DFT results

RbInH2 (Cmcm) / DFT (r2SCAN) / mass density 3.53 g/cm^3 / decomposition energy ΔE_d (compound minus competing phases) -41 meV per atom / cohesive energy 2.19 eV/atom